First-principles data

| Compound | Symmetry | Functional | Remark | ΔE_mix vs. Pm-3m Ti3InN and Pm-3m Sc3InN [meV/atom] |
|---|---|---|---|---|
| InTiSc2N | P4/mmm | PET-OMat-S (machine-learned potential) | doubtful: the cell and its end members may not have kept one structure | 23.13 |